tetragonal GeTi₂SnO₆ in No. 123
functional: MACE-MPA-0 (machine-learned potential)
Hill-averaged shear modulus G_H: 69.29 GPa
Hill Young's modulus E_H: 182.8 GPa
C11: 278.5 GPa
C12: 118.8 GPa
C13: 111.0 GPa
C33: 278.8 GPa

rhombohedral MgGeN₂ in No. 166
functional: PET-OMat-S (machine-learned potential)
Hill-averaged shear modulus G_H: 139.9 GPa
Hill Young's modulus E_H: 336.6 GPa
C11: 427.2 GPa
C12: 110.5 GPa
C13: 46.84 GPa
C33: 440.4 GPa

orthorhombic InBAsSb in No. 25
functional: PET-OMat-S (machine-learned potential)
remark: doubtful: the cell is unstable against strain in DFT
Hill-averaged shear modulus G_H: 14.42 GPa
Hill Young's modulus E_H: 40.01 GPa
VRH Poisson's ratio: 0.387
longitudinal sound velocity v_l (polycrystalline): 3.700 km s⁻¹
transverse acoustic velocity v_T in polycrystalline form: 1.586 km s⁻¹
Debye temperature Θ_D from the average sound velocity: 186.7 K

3R-InSe
functional: PBE+D3(BJ)
Hill-averaged shear modulus G_H: 14.92 GPa
Hill Young's modulus E_H: 37.78 GPa
C11: 64.25 GPa
C12: 20.60 GPa
C13: 13.27 GPa

rhombohedral Fe₂BiTiO₆ in No. 146
functional: MACE-MPA-0 (machine-learned potential)
Hill-averaged shear modulus G_H: 32.43 GPa
Hill Young's modulus E_H: 89.45 GPa
C11: 200.9 GPa
C12: 104.9 GPa
C13: 88.01 GPa
C33: 160.1 GPa

tetragonal CoFePt in No. 107
functional: MACE-MPA-0 (machine-learned potential)
remark: doubtful: it relaxed to a cell whose proportions differ from the given one's by over 8%
Hill-averaged shear modulus G_H: 82.95 GPa
Hill Young's modulus E_H: 218.2 GPa
C11: 346.3 GPa
C12: 77.46 GPa
C13: 168.2 GPa
C33: 249.2 GPa

Ga4P2AsSb in R3m
functional: MACE-MPA-0 (machine-learned potential)
Hill-averaged shear modulus G_H: 32.89 GPa
Hill Young's modulus E_H: 84.12 GPa
C11: 108.5 GPa
C12: 39.69 GPa
C13: 37.32 GPa
C33: 125.5 GPa

tetragonal TiCaO₂Se in No. 123
functional: GGA-PBE
Hill-averaged shear modulus G_H: 62.91 GPa
Hill Young's modulus E_H: 157.5 GPa
C11: 279.0 GPa
C12: 111.1 GPa
C13: 29.49 GPa

cubic NbCaO₃
functional: MACE-MPA-0 (machine-learned potential)
Hill-averaged shear modulus G_H: 65.91 GPa
Hill Young's modulus E_H: 177.4 GPa
C11: 376.1 GPa
C12: 99.10 GPa
C44: 38.04 GPa
VRH Poisson's ratio: 0.346

monoclinic ZnSnMg₄O₆ in No. 10
functional: SevenNet-l3i5 (machine-learned potential)
Hill-averaged shear modulus G_H: 31.55 GPa
Hill Young's modulus E_H: 86.95 GPa

Na3N in P63/mmc
functional: LDA
remark: doubtful: the cell is unstable against strain in DFT
Hill-averaged shear modulus G_H: 8.93 GPa
Hill Young's modulus E_H: 24.85 GPa
C11: 47.62 GPa
C12: 43.95 GPa
C13: 16.43 GPa
C33: 95.09 GPa

monoclinic PtZrP₂Br₂ in No. 6
functional: SevenNet-l3i5+D3(BJ) (machine-learned potential)
remark: doubtful: it relaxed to a cell whose proportions differ from the given one's by over 8%
Hill-averaged shear modulus G_H: 9.27 GPa
Hill Young's modulus E_H: 24.61 GPa